Compound & Symmetry & Case & Theory & Remark & Result \\
\hline
amorphous GaZnO_x (Ga/Zn = 1/5) & - & Zn atom (bonded to 4 O; 3.93 Å from the defect) at interstitial H (charge -1; as a hydroxyl; nearest metals Zn at 2.4 Å, Zn at 2.5 Å, Zn at 2.5 Å, Zn at 2.6 Å and Ga at 2.8 Å) & r²SCAN & such values missed their lab check; a learned potential made the glass; metals trap two of the electrons, and in HSE06 such forms are almost never as stable as charge +1; includes a lasting rearrangement of the glass & C_Q(⁶⁷Zn) -13.7 MHz; EFG tensor asymmetry 0.37 \\
α-Al2O3 & R-3c & Hf on Al's site next to N on O's site, charge 0, atom: Hf with 5 O at 1.98 to 2.15 Å and 1 N at 2.01 Å, part of the defect & PBEsol ΔSCF on r²SCAN geometries & such values missed their lab check, which had only other elements; the frozen core may make Hf's shifts 10 to 20% too large & Hf 4f core-level binding energy shift relative to substitutional Hf on the Al site in charge state +1 -1.19 eV \\